Computed values

Compound, Symmetry, System, Theory, Remark, Result
gas-phase reaction [Ga(NH2)3]2 → 2 Ga(NH2)3, -, -, a collision-limit estimate on r2SCAN-D4//PBE0-D3(BJ), not checked against measurements, "maximum possible log10 k∞ at 200 °C, k∞ in s⁻¹ 0.5; maximum possible log10 k∞ at 300 °C, k∞ in s⁻¹ 3.7; maximum possible log10 k∞ at 400 °C, k∞ in s⁻¹ 6.0"
"acetic acid adsorbed on hydroxylated rutile SnO2(110), with 4.7 terminal OH and 4.7 bridging OH per nm²", -, "coverage 0.78 per nm², intact", r2SCAN+rVV10, -, minimum H···O distance of the O–H···O hydrogen bonds donated by the adsorbate 1.42 Å; largest Δd(O-H) on adsorption 0.086 Å; largest Δd(C-O) on adsorption -0.046 Å; largest Δd(C-H) on adsorption 0.003 Å
"initially bare diamond(100), with symmetric dimers (2×1), after adsorbing 2.0 H per nm²", -, "removal of one surface atom as CH(g), 1.01 nm² cell", r2SCAN+rVV10, not checked against measurements; an upper bound; its electronic state is in doubt; r2SCAN+rVV10's magnetism here may be an artefact, "energy of removal at the most favourable site found, using surface ligands where any are needed 10.11 eV"
gaseous 1-dimethylamino-2-propanol (Hdmap), -, "N atom (bonded to 3 C), isolated molecule", RPBE ΔSCF on r2SCAN+rVV10 geometries, -, "N 1s ionization potential (IP, relative to vacuum, aligned to one experimental line) 404.91 eV; N 1s binding energy shift relative to N bonded to 3 H in gas-phase NH₃ -0.61 eV"
"amorphous Si₃N₄, surface groups: 4.3 NH₂/nm² + 4.3 NH/nm²", -, "reaction N-H* + Si2Cl6 → N-Si(SiCl3)Cl2* + HCl, 1.16 nm² cell, gas at 10 Pa", transition-state theory on r2SCAN+rVV10, this method missed its lab check on sticking probabilities; includes a surface proton's move; its edge-sharing tetrahedra may be unusually reactive; one patch of a glass that a learned potential made; the slab has a lower form, "Arrhenius activation energy of the reaction from the adsorbed state at 250 °C 0.63 eV; log10 A (s⁻¹), reaction from the adsorbed state, 250 °C 12.5; common logarithm of the forward reaction rate coefficient (per second, from the adsorbed state) at 250 °C 6.5"
monoclinic HfO₂, P2₁/c, "interstitial N, net spin 1 μB at charge 0 and 0 μB at charge -1", HISS, "the host also self-traps holes; such barriers missed their lab check, and real ones can be far lower", "classical hole capture barrier at charge -1 from the configuration coordinate diagram 0.57 eV; non-radiative hole-capture barrier by Marcus theory, starting from charge state -1 0.28 eV"
B₆Co₂₃, Fm3̄m, -, rev-vdW-DF2, not checked against measurements; a lower electronic state may exist, formation enthalpy at 298 K including harmonic vibrational contributions -0.152 eV/atom
"single Cu atom on Se-deficient freestanding monolayer 1H-WSe₂, two neighbouring Se atoms removed from the top surface", -, at the transition state for passing through, r2SCAN+rVV10, -, deformation energy of the sheet 3.98 eV
the gas-phase dissociation ZrHCl2 → ZrCl2 + H, -, -, ωB97M-V//ωB97X-D3(BJ), not checked against measurements, bond cleavage energy at 0 K 3.12 eV
TiN(111) with a full monolayer of O at the next-layer N lattice sites and 1/3 ML H bonded to O, -, "reaction O-H* + MoCp2H2 → O-MoH(C5H5)2* + H2 (MoCp2H2 = bis(cyclopentadienyl)dihydridomolybdenum), 0.93 nm² cell", rev-vdW-DF2//r2SCAN+rVV10, "r2SCAN+rVV10 missed its lab check on barriers; from a constrained structure, not a true saddle", activation barrier from the adsorbed state 1.20 eV; ΔE‡ relative to the separated reactants 0.23 eV
surface reaction SiCl_ads → Cl_ads + Si_ads on the Si termination of PtSi(011) (unit cell with b < a < c), -, -, RPBE//rev-vdW-DF2, not checked against measurements, reaction energy for separately adsorbed reactants and products -0.34 eV
bare (110) face of tungsten, -, "reaction HfCp(OMe)3 → C8H13HfO3* + H* (by C-H scission; HfCp(OMe)3 = (cyclopentadienyl)trimethoxohafnium) at a full inhibitor layer of acetylacetone (enol) (bound by Hacac → C5H7O2* + ½ H2; 2.7 per nm²), less one molecule per cell,, 1.48 nm² cell, gas at 10 Pa", transition-state theory on rev-vdW-DF2//r2SCAN+rVV10, "not checked against measurements; from a constrained structure, not a true saddle; other bonds change too; with estimated vibrations", "log10 of net reaction events per site per second at 150 °C, disregarding competing reactions 1.0; log10 of net reaction events per site per second at 250 °C, disregarding competing reactions 2.4; log10 of net reaction events per site per second at 350 °C, disregarding competing reactions 0.9"
bare C54-TiSi₂(001) slab, -, "bis(dimethylamino)dimethylsilane adsorbed, 1.57 nm² cell", transition-state theory on optB88-vdW//r2SCAN+rVV10, not checked against measurements; the slab has a lower form, "Arrhenius activation energy of molecular desorption at 250 °C 1.22 eV; log10[k_des,mol (s⁻¹)] at 150 °C 5.0; log10[k_des,mol (s⁻¹)] at 250 °C 7.8; log10[k_des,mol (s⁻¹)] at 350 °C 9.7; log10[k_des,mol (s⁻¹)] at 450 °C 11.0"
gas-phase dissociation RuMe4⁺ → RuMe3⁺ + CH3, -, -, ωB97M-V//ωB97X-D3(BJ), not checked against measurements, dissociation energy D_0 2.49 eV
amorphous InGaZnO₄, -, "Ga atom (neighbours O at 1.83, 1.85, 1.90 and 1.90 Å; nearest metal Zn at 3.01 Å; 4.36 Å from the defect) at an O vacancy (charge +1; the missing O was bonded to 2 In, 1 Ga and 1 Zn; nearest metals In at 2.0 Å, Zn at 2.2 Å, Ga at 2.3 Å, In at 2.8 Å and Zn at 3.2 Å)", HSE06 on r2SCAN geometries, not checked against measurements; a learned potential made the glass; it may ionize in a larger cell; this method's Ga and In couplings were 30 to 70% too small in two measured radicals; the isotropic part lacks core polarization; this form is never the stable one in HSE06, ⁶⁹Ga isotropic hyperfine coupling constant 133 MHz; ⁶⁹Ga principal hyperfine coupling (smallest in magnitude) 129 MHz; intermediate-magnitude principal value of the ⁶⁹Ga hyperfine tensor 129 MHz; largest-magnitude principal value of the ⁶⁹Ga hyperfine tensor 141 MHz
amorphous In-Ga-Zn-O (In:Ga:Zn = 4:1:1), -, "O atom (neighbours In at 2.07 Å (which has 5 O), In at 2.08 Å (5 O), In at 2.14 Å (6 O); 2.42 Å from the defect) at an O vacancy (charge +1; the missing O was bonded to 3 In and 1 Zn; nearest metals In at 2.0 Å, In at 2.3 Å, Zn at 2.4 Å, In at 2.4 Å and Zn at 3.2 Å)", LAK on r2SCAN geometries, a learned potential made the glass; it may ionize in a larger cell; this form is never the stable one in HSE06, local s spin magnetization inside the PAW sphere 0.006 electrons; α minus β p-electron population in the atom's PAW sphere 0.042 electrons
NH₂* + O* → NH* + OH* on Mo(321), -, -, harmonic transition-state theory on r2SCAN+rVV10//rev-vdW-DF2, the same calculation in rev-vdW-DF2 missed its lab check on barriers, "log10 of the forward rate constant in s⁻¹ at 200 °C, per site at unit coverages 1.5; log10 of the forward rate constant in s⁻¹ at 300 °C, per site at unit coverages 3.5; log10 of the forward rate constant in s⁻¹ at 400 °C, per site at unit coverages 4.8; base-10 logarithm of the per-site reverse rate constant in s⁻¹ at 300 °C and unit coverages 6.2"
gas-phase silylation TiCpCl3 + Si2H6 → Ti(SiH3)CpCl2 + SiH3Cl, -, -, ωB97X-D3(BJ), -, ΔS_rxn at 298 K and 1 bar -14.4 J/(mol K); ΔZPE of reaction 2.3 kJ mol⁻¹
reactant complex of the gas-phase reaction HfCpCl3 + SiH3NHSiH3 → Hf(N(SiH3)2)Cl3 + CpH, -, singlet; second reactant: a molecular model of an imide bridge; surface modeled: silicon nitride, ωB97X-D3(BJ), -, H–C distance (bond formed in the reaction) 3.23 Å; MBO(H–C) for the bond formed during the reaction 0.00
wurtzite AlN with Mg on 8.33% of the cation sites and Hf on 8.33% of the cation sites, -, "stress-free, one quasi-random Al40Mg4Hf4N48 cell, single domain", r2SCAN+rVV10, -, e33^clamped-ion -0.43 C/m²; e33 (internal-strain contribution) 2.34 C/m²; clamped-ion elastic stiffness C33 432 GPa
HfCp(NMe2)3 adsorbed on amorphous SiO2 with 4.1 OH per nm², -, "coverage 0.69 per nm², reacted: HfC11H24N3 (with H from the surface, on O)", RPBE-D3//r2SCAN+rVV10, "the same calculation in r2SCAN+rVV10 missed its lab check; one small patch, and a learned potential made the glass; the surface is metastable, as it has a lower form; other products may be lower", reactive adsorption energy relative to the gas-phase molecule (negative = exothermic) -2.48 eV
amorphous gallium-zinc oxide (1:5 Ga:Zn), -, "Zn atom (neighbours O at 1.89, 1.90 and 2.00 Å; nearest metal Zn at 2.65 Å; 1.94 Å from the defect) at an O vacancy (charge +1; the missing O was bonded to 4 Zn; nearest metals Zn at 1.8 Å, Zn at 1.9 Å, Zn at 2.0 Å, Zn at 2.4 Å and Zn at 3.1 Å)", LAK on r2SCAN geometries, a learned potential made the glass; this form is never the stable one in HSE06, local s spin magnetization inside the PAW sphere 0.044 electrons; α minus β p-electron population in the atom's PAW sphere 0.059 electrons; spin-up minus spin-down d occupation in the atom's PAW sphere 0.013 electrons
dissociation of adsorbed SiH₂F₂ into adsorbed SiH₂F and F on Ru(0001), -, -, harmonic transition-state theory on optB88-vdW//rev-vdW-DF2, "the same calculation in rev-vdW-DF2 missed its lab check on barriers; the path may rise further; it probably has a faster way to split; only an estimate, as no saddle converged; a reactant or product has no intact minimum", base-10 logarithm of the per-site reverse rate constant in s⁻¹ at 300 °C and unit coverages 3.1
I_Se defect in a free-standing InSe monolayer, -, -, r2SCAN+rVV10, -, favoured charge state q for EF in the middle of the gap 1 e
the gas-phase dissociation Hf(OMe) → Hf + OCH3, -, -, ωB97M-V//ωB97X-D3(BJ), not checked against measurements; an atom's spin-orbit lowering may be too small, bond cleavage energy at 0 K 5.15 eV
reaction of HCl with GaCl₂(H₂O)–PH₂ (model compound for GaP) that cleaves the Ga–P linkage in aqueous solution, -, "3 further explicit waters, etchant at 1 mol/L, its parts already together, a path on which the metal first binds the new group", ωB97M-V/SMD//B3LYP-D4, this method missed its lab check; includes the metal's uptake of water; the metal may hold too few waters, "Gibbs free energy of the reactant complex relative to the separated reactants at 25 °C 9.3 kJ mol⁻¹; free energy of TS1 (H transfer) relative to isolated reactants at 25 °C 39.0 kJ mol⁻¹; Gibbs energy of the first intermediate relative to the separated reactants (with the bond whole and no new group other than water on the metal, 25 °C) 10.0 kJ/mol; Gibbs free energy of TS2 (Ga–Cl bond formation) relative to the separated reactants at 25 °C 22.8 kJ mol⁻¹; Gibbs free energy of the second intermediate (bond intact, new non-water ligand on the metal) relative to the separated reactants at 25 °C -18.4 kJ mol⁻¹; Gibbs free energy change from the separated reactants to the product complex at 25 °C -37.9 kJ mol⁻¹"
zincblende BP, -, "interstitial Ni, neutral", r2SCAN + T-matrix, not checked against measurements, frequency of resonant phonon scattering 2.8 THz
an isolated pair of neutral Sc and Rb atoms, -, "lowest electronic state found, relative to the separate atoms", scalar-relativistic LDA, not checked against measurements, potential energy of interaction with the atoms 0.6 Å apart 784.6 eV; potential energy of interaction with the atoms 0.7 Å apart 489.3 eV; potential energy of interaction with the atoms 0.8 Å apart 313.6 eV; potential energy of interaction with the atoms 0.9 Å apart 202.8 eV; potential energy of interaction with the atoms 1 Å apart 133.1 eV; potential energy of interaction with the atoms 1.1 Å apart 89.86 eV
the gas-phase reaction GaCl2(OCH2CF3) → GaCl2 + OCH2CF3, -, -, CCSD(T)//PBE0-D3(BJ), not checked against measurements, enthalpy of bond dissociation at 298 K 382.5 kJ mol⁻¹
"(2×1) Si(100) with Cl on every dimer atom, one each", -, "etch step (*Ge)SiCl3 + Cl(g) → *Ge• + SiCl4(g) (Cl• breaking the last Si-Ge back bond, from the Si side; once the site has reacted with 2 Cl2; Ge in place of two of the site's Si neighbours), 1.18 nm² cell", r2SCAN+rVV10, includes the strain of a crowded layer, "interatomic Si-Cl distance in the activated complex (bond made by the reaction) 3.01 Å; r(Si-Ge) at the TS, bond broken 2.73 Å; lower bound on the imaginary frequency of the first-order saddle point 260 cm^-1"
gas-phase reaction [Zr(OEt)4]2 → 2 Zr(OEt)4, -, -, PBE0-D3(BJ), not checked against measurements, enthalpy change of dissociation at 298 K 143.6 kJ mol⁻¹; entropy of reaction at 298 K and 1 bar 248 J/(mol K)
gaseous CH2Br2, -, name: dibromomethane, PBE0-D3(BJ)//ωB97X-D3(BJ), not checked against measurements, adiabatic ionization energy (rearranged cation) 9.93 eV; adiabatic EA (anion relaxes to weakly associated fragments) 0.90 eV; vertical detachment energy of the anion (weakly bound fragments) 3.51 eV